First-principles data

crystal & symmetry & case & method & remark & result \\
\hline
Bi2In4S9 & P21/m & - & phonons at Γ and the response to a field (r²SCAN+rVV10) & - & static permittivity, as AMSET was given it 29.8; polar phonon's effective energy 23 meV \\
Ti2InLiO6 & No. 26 & - & DFT (r2SCAN) & - & shear modulus 84 GPa; Young's modulus 217 GPa \\
Ga5Y3Si & No. 189 & - & DFT (r2SCAN) & - & net moment 0.00 μB/atom \\
Al2La3I4 & No. 11 & (001) facet & DFT (r2SCAN) & - & surface energy 0.02 J/m2 \\
Ag2GaBTe4 & I-4 & - & DFT (r2SCAN) & - & shear modulus 21 GPa; Young's modulus 55 GPa \\
V2LuLaO6 & No. 31 & temperature: 300 & Boltzmann equation in PET-OMat, on a structure that the potential relaxed and DFT didn't & without scattering by spins & mean lattice thermal conductivity at 300 K by the Boltzmann equation in a learned potential 4.44 W/(m K); lattice thermal conductivity in its best direction at 300 K by the Boltzmann equation in a learned potential 4.87 W/(m K); lattice thermal conductivity in its worst direction at 300 K by the Boltzmann equation in a learned potential 3.79 W/(m K); ratio of the best direction's lattice thermal conductivity to the worst's at 300 K by the Boltzmann equation in a learned potential 1.28; mean lattice thermal conductivity with one isotope of each element at 300 K by the Boltzmann equation in a learned potential 4.44 W/(m K); lattice thermal conductivity along a at 300 K by the Boltzmann equation in a learned potential 4.68 W/(m K) \\
InAgS2 & No. 166 & - & DFT (r2SCAN) & - & shear modulus 21 GPa; Young's modulus 57 GPa \\
chalcopyrite BeGeN2 & - & - & DFT (r2SCAN) & - & shear modulus 155 GPa; Young's modulus 373 GPa \\
ternary skutterudite Co2Ge3Te3 & - & - & r²SCAN with the gap of HSE06, with independent particles & - & film's extinction coefficient k at 365 nm 3.37; film's refractive index n at 365 nm 3.78 \\
ordered Hg0.5Zn0.5Te & No. 122 & temperature: 300 & r²SCAN+rVV10 & - & lattice thermal conductivity in its best direction at 300 K by the Boltzmann equation in r2SCAN 1.12 W/(m K); mean lattice thermal conductivity with one isotope of each element at 300 K by the Boltzmann equation in r2SCAN 1.05 W/(m K); share of the heat-carrying phonons' scattering that is by four-phonon collisions at 300 K by the Boltzmann equation in r2SCAN 30.0 %; free path beyond which half of the heat is carried at 300 K by the Boltzmann equation in r2SCAN 35.6 nm; lattice thermal conductivity along a at 300 K by the Boltzmann equation in r2SCAN 1.01 W/(m K); lattice thermal conductivity along b at 300 K by the Boltzmann equation in r2SCAN 1.01 W/(m K) \\
CdAgBS3 & No. 9 & - & r²SCAN+rVV10 & - & net moment 0.00 μB/atom \\
Sn(BF4)2 & I4/m & - & HSE06+D3 & - & calculated band gap 7.30 eV \\
Mn2PbTlSeBr5 & No. 38 & - & r²SCAN+U+rVV10 & - & largest atomic moment 4.51 μB; magnetisation 0.00 T; lead of parallel spins over the best other order -8 meV per magnetic atom \\
In3AsSe3 & Cm & - & phonons at Γ and the response to a field (r²SCAN+rVV10) & - & static permittivity, as AMSET was given it 13.3; polar phonon's effective energy 14 meV \\
Sc2Hf5N7 & I4/mmm & - & isotropic Eliashberg theory in r²SCAN & - & superconducting temperature by isotropic Eliashberg theory 7.2 K \\
ScO & No. 225 & (100) facet & DFT (r2SCAN) & - & surface energy 1.08 J/m2 \\